Computed values

Q: What does DFT-LDA give for cubic barium titanate (under uniaxial strain of +2% in the [001] direction) (remark: doubtful: the differences between the cells may be largely numerical noise or rounding)?
A: The hole effective mass mh* harmonically averaged over directions is 1.099 m_e.

Q: What does DFT (PBEsol) give for In2AlGaN4 (P3m1, #156) (under uniaxial strain of +1.6% in the [11-20] direction)?
A: The hole effective mass mh* harmonically averaged over directions is 0.258 m_e, the energy relative to the unstrained structure is 1.971 meV atom⁻¹ and the uniaxial tensile stress (negative in compression) is 3.080 GPa.

Task: estimate the DFT (PBE) result for C (Fd-3m) (at 6 GPa).
Answer: hole effective mass mh* harmonically averaged over directions 0.344 m_e
As measured, C (diamond, Fd-3m) at ambient pressure has a hole mass of 0.75 m_e (298 K).

Q: What does DFT (PBE) give for ordered Mg0.75Cd0.25O (Pm-3m, #221) ((111) in-plane biaxial strain of -0.5%) (remark: doubtful)?
A: The hole effective mass mh* harmonically averaged over directions is 0.734 m_e.

Q: What does DFT (PBEsol) give for KNaMg2As2 (P4mm, #99) ((100) in-plane biaxial strain of +3%) (remark: doubtful)?
A: The hole effective mass mh* harmonically averaged over directions is 0.257 m_e.

Q: What does DFT (PBEsol) give for lithium hexafluoromanganate(IV) (P42/mnm, #136) ((001) in-plane biaxial strain of -1.6%) (remark: doubtful)?
A: The hole effective mass mh* harmonically averaged over directions is 6.634 m_e.

Task: estimate the DFT (PBE) result for CuGaTi2O6 (R3, #146) (uniaxial [1-100] strain of +1.6%, laterally clamped) (remark: doubtful).
Answer: hole effective mass mh* harmonically averaged over directions 4.667 m_e

Task: estimate the r2SCAN meta-GGA result for Sc2Ga2AlN5 (C2/m, #12) (at the lattice parameters of Sc2In2AlN5).
Answer: hole effective mass mh* harmonically averaged over directions 0.451 m_e

Q: What does DFT-LDA give for ordered AlAs0.25Sb0.75 (R3m, #160)?
A: The hole effective mass mh* harmonically averaged over directions is 0.218 m_e, the shear modulus (VRH average) is 34.06 GPa, the modulus of elasticity (Hill average) is 85.82 GPa, the elastic stiffness constant C11 is 110.2 GPa and the elastic stiffness constant C12 is 36.54 GPa.

Task: estimate the r2SCAN meta-GGA result for ordered Ga0.6Al0.4Sb (R3m, #160).
Answer: hole effective mass mh* harmonically averaged over directions 0.108 m_e

Task: estimate the PBEsol+D3(BJ) result for ordered CdI1.5Cl0.5 (R-3m, #166) (remark: doubtful).
Answer: hole effective mass mh* harmonically averaged over directions 0.720 m_e

Q: What does PBE+D3 give for monoclinic indium germanate (under uniaxial strain of +1.2% in the [001] direction)?
A: The hole effective mass mh* harmonically averaged over directions is 1.368 m_e.

Q: What does DFT (PBEsol) give for nickel tantalate (P-1, #2) (remark: doubtful)?
A: The hole effective mass mh* harmonically averaged over directions is 4.233 m_e.

Task: estimate the WC result for YGaN2 (R-3m, #166).
Answer: hole effective mass mh* harmonically averaged over directions 0.675 m_e

Q: What does PBE+D3 give for anti-K2NiF4-type Ca4As2O (under uniaxial strain of +2% in the [001] direction)?
A: The hole effective mass mh* harmonically averaged over directions is 0.310 m_e.

Q: What does rev-vdW-DF2 give for tungsten dioxydibromide (Pmma, #51)?
A: The hole effective mass mh* harmonically averaged over directions is 1.148 m_e.

Q: What does mBJ give for BaNCTeCl (P21/m, #11) ((100) in-plane biaxial strain of +2.4%) (remark: doubtful)?
A: The hole effective mass mh* harmonically averaged over directions is 2.165 m_e.

Task: estimate the GLLB-SC result for thallium chloride (Cmcm, #63) ((100) in-plane biaxial strain of -0.5%).
Answer: hole effective mass mh* harmonically averaged over directions 0.528 m_e
When unstrained TlCl (CsCl structure, Pm-3m) is measured, the hole mass is 0.98 m_e (along perpendicular, polaron mass, X point).

Task: estimate the PBE+D3 result for PbHgTe2 (R3m, #160).
Answer: hole effective mass mh* harmonically averaged over directions 0.356 m_e

Q: What does DFT (PBEsol) give for Lu2Si2O7 (Fd-3m) (+1% uniaxial strain along [110]) (remark: doubtful)?
A: The hole effective mass mh* harmonically averaged over directions is 1.314 m_e.

Q: What does DFT (PBE) give for ilmenite magnesium titanate (remark: doubtful)?
A: The hole effective mass mh* harmonically averaged over directions is 2.623 m_e.

Task: estimate the mBJ result for ordered CdS0.8Se0.2 (R3m, #160).
Answer: hole effective mass mh* harmonically averaged over directions 0.624 m_e

Task: estimate the r2SCAN meta-GGA result for ordered Mg0.2Zn0.8O (C2/m, #12) (under uniaxial strain of +1.5% in the [001] direction) (remark: doubtful).
Answer: hole effective mass mh* harmonically averaged over directions 0.898 m_e

Q: What does DFT (PBEsol) give for GdGaAl2O6 (Cm, #8)?
A: The hole effective mass mh* harmonically averaged over directions is 1.881 m_e and the maximum site-projected spin moment is 6.675 μ_B.

Q: What does DFT (PBEsol) give for BaPS3 (P21/c)?
A: The hole effective mass mh* harmonically averaged over directions is 1.278 m_e.

Q: What does r2SCAN meta-GGA give for Sr4RhTaO8 (C2/m, #12) (remark: doubtful)?
A: The hole effective mass mh* harmonically averaged over directions is 1.979 m_e.

Q: What does r2SCAN meta-GGA give for YInGa2N4 (Cm)?
A: The hole effective mass mh* harmonically averaged over directions is 0.582 m_e.

Task: estimate the DFT (PBEsol) result for InGa2N3 (R3).
Answer: hole effective mass mh* harmonically averaged over directions 0.280 m_e

Q: What does DFT-LDA give for Sc2GaAlO6 (R3, #146) (+3% biaxial (0001) strain at constant perpendicular cell length) (remark: doubtful)?
A: The hole effective mass mh* harmonically averaged over directions is 1.116 m_e.

Task: estimate the DFT-LDA result for ZrSn3S2Se6 (P3m1).
Answer: hole effective mass mh* harmonically averaged over directions 0.499 m_e

Q: What does DFT-LDA give for NaBiHf2O6 (R3, #146) (at 4 GPa) (remark: doubtful)?
A: The hole effective mass mh* harmonically averaged over directions is 2.049 m_e.

Q: What does GLLB-SC give for Ba2S3 (I41md) (+4.5% uniaxial strain along [001], other dimensions held)?
A: The hole effective mass mh* harmonically averaged over directions is 1.512 m_e.